| Compound | Symmetry | System | Theory | Remark | Result |
|---|---|---|---|---|---|
| titanium vanadium sulfide (TiVS$_4$) | I4$_1$md | - | PBEsol | doubtful: the cell and its end members may not have kept one structure | alloy formation enthalpy from the P42/mnm parent compounds TiS$_2$ and VS$_2$ 15.32 meV per atom |
| BaRuPtO6 | P312 | neutral O vacancy, 27-atom cell | PBEsol | - | density of states within about 0.4 eV of the Fermi energy 0.495 states/eV per atom; spin polarisation near the Fermi level 22.03 %; total spin moment per cell 4.471 Bohr magnetons; highest spin moment of any atom 1.061 Bohr magnetons |
| Hf-Ag-Zn compound HfAgZn | - | (100)-oriented film, ~8 Å thick, indexed on the ordered crystal's axes, outermost Ag replaced by Au | optB86b-vdW | - | density of states within about 0.2 eV of the Fermi energy 0.838 states/eV per atom |
| La-Cu-Ga compound La$_2$Cu$_2$Ga | C2/m | Ga$_{Cu}$[0] defect, 35-atom supercell | PBEsol | doubtful: it relaxed to a cell whose proportions differ from the given one's by over 8% | density of states within about 0.4 eV of the Fermi energy 0.874 states/eV per atom |
| Ti2HgBr4 | C2/m | (010) surface, 3.4 Å film | PBEsol | - | electron affinity 3.64 eV |
| potassium lanthanum titanium oxide (KLaTi$_2$O$_6$) | C2/m | - | HSE06 | - | unit cell dimension a 11.37 Å; cell length b 5.410 Å; cell length c 5.883 Å |
| barium cadmium diphosphate (BaCdP$_2$O$_7$) | P$\bar{1}$ | N$_{O}$ defect (site 2 of 7), on 1 of 28 sublattice sites | HSE06 | - | calculated largest E$_g$ near the Fermi energy 2.580 eV; calculated occupied-unoccupied gap 2.580 eV; total spin moment per cell 1 Bohr magnetons; highest spin moment of any atom 0.568 Bohr magnetons |
| lanthanum rhodium phosphide (LaRhP) | I4$_1$md | Cl$_{P}$ defect, on 1 of 10 sublattice sites | r2SCAN+SOC | doubtful: it includes the strain energy of another functional's geometry | substitution energy 0.64 eV |
| Ni-Au-Cu compound Ni$_2$AuCu | P4mm | (110) surface plane, 5.7-Å-thick slab | HSEsol | - | density of states within about 0.2 eV of the Fermi energy 0.249 states/eV per atom; spin polarisation near the Fermi level -1.00 %; highest spin moment of any atom 1.016 Bohr magnetons |
| A15 Mo$_3$Ge | - | Hf$_{Mo}$ defect, on 1 of 24 sublattice sites | HSE06 | - | substitution energy -0.41 eV |
| Au-In-Sn-Bi compound Au$_4$In$_4$Sn$_3$Bi | Pm | - | r²SCAN | - | mass per unit volume 9.983 g/cm^3; average nearest-neighbor distance 2.795 Å; unit cell dimension a 7.806 Å; cell length b 4.449 Å; cell length c 9.064 Å; conventional unit cell angle β 106.7 ° |
| Fe-Co-Pd compound Fe$_2$Co$_3$Pd$_3$ | P3m1 | (11$\bar{2}$0) surface plane, 4.0-Å-thick slab | SevenNet-0 (machine-learned potential) | - | surface formation energy 1.69 J/m2 |